{"compound": "Rb2SrCr2O8", "space_group": "R-3m", "method": "r2SCAN", "me* (DOS) [m_e]": 7.9, "NC (300 K) [cm^-3]": 5.6e+20, "energy difference between the first and second conduction bands [eV]": 0.11, "effective mass of holes [m_e]": 3.5, "hole DOS effective mass [m_e]": 5.1, "300 K effective density of valence-band states NV [cm^-3]": 2.9e+20}
{"compound": "ScTi2Zn6", "space_group": "P6/mmm", "method": "r2SCAN", "imaginary dielectric function ε2 (interband only) at 3 eV": 9.0, "imaginary dielectric function ε2 (interband only) at 5 eV": 16}
{"compound": "Ru2TiIn", "space_group": "P4/mmm", "method": "r2SCAN", "Ru 4d partial density of states at the Fermi level per eV per Ru atom": 1.02, "Ti 3d partial density of states at the Fermi level per eV per Ti atom": 0.40, "In 5s partial density of states at the Fermi level per eV per In atom": 0.047, "In 5p partial density of states at the Fermi level per eV per In atom": 0.27}
{"compound": "Ba2CdUO6", "space_group": "Fm-3m", "method": "r2SCAN", "bulk-to-shear modulus ratio": 2.32, "longitudinal acoustic velocity [km s⁻¹]": 4.94, "shear wave velocity [km s⁻¹]": 2.58, "mean sound speed [km s⁻¹]": 2.89, "Debye temperature θD [K]": 340, "lower limit of lattice thermal conductivity [W m⁻¹ K⁻¹]": 0.88}
{"compound": "Cs(C2HO4)(C2H2O4)·2H2O", "space_group": "P-1", "method": "r²SCAN+rVV10", "me* (DOS) [m_e]": 7.6, "NC (300 K) [cm^-3]": 5.3e+20, "energy difference between the first and second conduction bands [eV]": 0.30, "effective mass of holes [m_e]": 21, "hole DOS effective mass [m_e]": 13, "300 K effective density of valence-band states NV [cm^-3]": 1.1e+21}
{"compound": "HfZr2Pt", "space_group": "P4/mmm", "method": "r2SCAN", "hafnium 5d occupation number per atom": 3.1, "Hf 5d-band center vs. EF (occupied states) [eV]": -1.30, "zirconium 4d occupation number per atom": 3.1, "Zr 4d-band center vs. EF (occupied states) [eV]": -1.99, "platinum 5d occupation number per atom": 8.9, "Pt 5d-band center vs. EF (occupied states) [eV]": -4.05}
{"compound": "HfTa2Se4S2", "space_group": "Pm", "method": "r²SCAN+rVV10", "rigidity modulus [GPa]": 25.0, "E [GPa]": 63.3, "Poisson's ratio": 0.27, "density ρ [g/cm³]": 7.59, "bulk modulus (K) [GPa]": 34.0, "elastic anisotropy (universal index)": 6.8}
{"compound": "BiRhGeO6", "space_group": "P-31c", "method": "HSE06", "size of the largest magnetic moment inside any rhodium atomic sphere [Bohr magnetons]": 0.86, "size of the largest magnetic moment inside any oxygen atomic sphere [Bohr magnetons]": 0.10}
{"compound": "CsRb2MnO4", "space_group": "I-42m", "method": "r²SCAN+U", "ΔE to next VB (same spin) [eV]": 0.00}
{"compound": "CsCu2IBrCl", "space_group": "P21/m", "method": "r²SCAN+rVV10", "EFG Vzz (Cs) [×10²¹ V/m²]": 2.34, "ηQ(Cs)": 0.95, "Cs NQCC (absolute value) [MHz]": 0.194, "highest zero-field quadrupole resonance frequency of the Cs nuclei [MHz]": 0.038, "EFG Vzz (Cu) [×10²¹ V/m²]": -2.41, "ηQ(Cu)": 0.83}
{"compound": "Ti2Pd3Cu3", "space_group": "R32", "method": "r2SCAN", "ΔEf [eV atom⁻¹]": -0.4}
{"compound": "filled skutterudite LaOs4As12", "method": "r2SCAN", "ωp [eV]": 2.08, "Fermi-surface rms average of vF [×10⁵ m/s]": 2.36, "ρ0 × λ [×10⁻¹⁶ Ω m²]": 31.8}
{"compound": "NaBiCd2F8", "space_group": "I4/mmm", "method": "r2SCAN", "Bi NQCC (absolute value) [MHz]": 20.9, "highest zero-field quadrupole resonance frequency of the Bi nuclei [MHz]": 3.48, "EFG Vzz (Cd) [×10²¹ V/m²]": 0.37, "ηQ(Cd)": 0.00, "EFG Vzz (F) [×10²¹ V/m²]": -3.79, "ηQ(F)": 0.34}
{"compound": "Ni4Rh2Pt3", "space_group": "C2/m", "method": "r2SCAN", "calculated band gap with SOC [eV]": 0.00}
{"compound": "Mg2NbPt9", "space_group": "P4/mmm", "method": "r2SCAN", "imaginary dielectric function ε2 (interband only) at 0.5 eV": 32, "imaginary dielectric function ε2 (interband only) at 0.75 eV": 37, "imaginary dielectric function ε2 (interband only) at 1 eV": 44, "imaginary dielectric function ε2 (interband only) at 1.25 eV": 35, "imaginary dielectric function ε2 (interband only) at 1.5 eV": 34, "imaginary dielectric function ε2 (interband only) at 2 eV": 46}
{"compound": "MgB2S4O16", "space_group": "C2/c", "method": "r2SCAN", "rigidity modulus [GPa]": 26.8, "E [GPa]": 64.1, "Poisson's ratio": 0.20, "density ρ [g/cm³]": 2.63, "bulk modulus (K) [GPa]": 33.3, "elastic anisotropy (universal index)": 0.81}